First-principles data

compound  symmetry  method  result
RbZnBP2O8  P-1, triclinic  r2SCAN  absolute value of the nuclear quadrupole coupling constant of zinc 3.81 MHz; Zn NQR frequency ν_NQR (highest line) 1.06 MHz; EFG tensor eigenvalue Vzz for B 0.135 ×10²¹ V/m²; ηQ(B) 0.56; absolute value of the nuclear quadrupole coupling constant of boron 0.132 MHz; B NQR frequency ν_NQR (highest line) 0.069 MHz
Ca2Ag3In2  C2/m  r2SCAN  Im ε_inter at ħω = 0.5 eV 76; Im ε_inter at ħω = 0.75 eV 49; Im ε_inter at ħω = 1 eV 53; Im ε_inter at ħω = 1.25 eV 38; Im ε_inter at ħω = 1.5 eV 23; Im ε_inter at ħω = 2 eV 12
Fe3IBr7  P1  HSE06  computed energy gap 1.77 eV
Ni3Pt2Cu3  Pmmm  r2SCAN  g(EF) 0.74 per eV per atom